Computed values

Calculations on Ba2IrZnSe6 (barium iridium zinc selenide) [Fm-3m] with r2SCAN meta-GGA yield a density of electronic states g(E) within roughly 0.2 eV on either side of the Fermi level of 1.410 states/eV per atom, a second-order elastic constant C11 of 77.66 GPa, a second-order elastic constant C12 of 50.71 GPa and a second-order elastic constant C44 of -3.12 GPa.
Calculations on KMoOsO6 (potassium molybdenum osmium oxide) [P312] with GGA-PBEsol yield a density of electronic states g(E) within roughly 0.2 eV on either side of the Fermi level of 0.515 states/eV per atom and a degree of spin polarisation around EF of 11.47 %.
Calculations on the Ca-Y-Li-Pb compound CaYLi2Pb2 [P-3m1] with HSE06 hybrid DFT yield a density of electronic states g(E) within roughly 0.2 eV on either side of the Fermi level of 0.375 states/eV per atom.
With GGA-PBEsol, we obtain for Hf2Ge (hafnium germanide) [I4/mcm] (+1.5% [110] uniaxial strain) a density of electronic states g(E) within roughly 0.2 eV on either side of the Fermi level of 0.414 states/eV per atom, an elastic strain energy of 2.783 meV atom⁻¹ and a uniaxial stress (+ tensile, − compressive) of 3.117 GPa.
Calculations on the In-Ga compound InGa2 [I4/mmm] ((001) plane strained biaxially by +3%, remaining dimensions unchanged) with r²SCAN+SOC yield a density of electronic states g(E) within roughly 0.2 eV on either side of the Fermi level of 0.416 states/eV per atom and a Fermi velocity averaged over the Fermi surface of 13.59 10⁵ m/s.
With r2SCAN meta-GGA, we obtain for Hf2Ir2CoNiAl2 [P-4m2] (+2% [100] uniaxial strain) a density of electronic states g(E) within roughly 0.2 eV on either side of the Fermi level of 0.415 states/eV per atom, a degree of spin polarisation around EF of 31.96 %, a largest single-site spin moment (m_max) of 1.432 Bohr magnetons, an elastic strain energy of 3.804 meV atom⁻¹ and a uniaxial stress (+ tensile, − compressive) of 4.025 GPa.
Calculations on the Ru-Au compound Ru4Au5 [I4/mmm] with r2SCAN meta-GGA yield a density of electronic states g(E) within roughly 0.2 eV on either side of the Fermi level of 1.024 states/eV per atom, a G_VRH of 67.25 GPa, a modulus of elasticity (Hill average) of 181.5 GPa, a second-order elastic constant C11 of 258.8 GPa, a second-order elastic constant C12 of 150.5 GPa and a second-order elastic constant C13 of 173.2 GPa.
Calculations on Ir5GaAl4 [P4/mmm] with SOGGA yield a density of electronic states g(E) within roughly 0.2 eV on either side of the Fermi level of 0.344 states/eV per atom.